Simulation summary

| formula | space group | case | theory | remark | result |
|---|---|---|---|---|---|
| half-Heusler CoGeV | - | - | AM05 | doubtful: it includes the strain energy of another functional's geometry | energy relative to the P4/nmm structure -358.9 meV/atom |
| Ag2AuGa4 | C2/m, monoclinic | - | r2SCAN | - | density of states within about 0.2 eV of the Fermi level 0.304 states/eV per atom; shear modulus (Hill average) 18.49 GPa; Young's modulus (Hill average) 50.91 GPa; Poisson's ratio (Hill average) 0.377; longitudinal speed of sound in a polycrystal 3.229 km/s; transverse speed of sound in a polycrystal 1.437 km/s |
| Sc8In2AlGa | Imm2 | +4.5% biaxial strain in the (100) plane, other dimensions held | PET-OMat-S (machine-learned potential) | - | energy relative to the unstrained cell 38.14 meV/atom; mean in-plane stress, positive in tension 5.492 GPa |
| Cu3NiPt4 | P4/mmm, tetragonal | uniaxial strain ∥ [100]: -1.5% | PBEsol | - | net moment 0.18 μB/atom |
| Au3CoNi12 | P4/mmm, tetragonal | - | EAM (force field) | - | elastic constant C44 81.00 GPa; Poisson's ratio (Hill average) 0.339; longitudinal speed of sound in a polycrystal 4.428 km/s; transverse speed of sound in a polycrystal 2.185 km/s; elastic Debye temperature 318.9 K |
| C4H8CuN2O4 | P2_1/c, monoclinic | at 6 GPa | MN15 | - | largest spin moment on one atom 0.687 μB |
| CdS5Se3Zn7 | P3m1, trigonal | - | HSE06 | - | theoretical band gap 2.42 eV |
| B2NP | - | free-standing 2D crystal, lattice parameters set to B2NAs values | HSE06 | - | theoretical band gap 2.71 eV |
| NaOTl | Pmmn, orthorhombic | - | PBEsol | - | energy of formation -0.95 eV/atom |
| Br2CuFeI2 | P1, triclinic | +2% biaxial strain parallel to (010) | SCAN0 | doubtful: the step to a band edge, which was taken from another method's bands, may not hold here | theoretical band gap 2.89 eV |
| PrScSb | I4/mmm | - | PBEsol+SOC | - | net moment 1.24 μB/atom |
| Sr2NiAuAl4 | Amm2 | -2% biaxial strain in the (001) plane | PBEsol | - | volume 20.9 Å³/atom |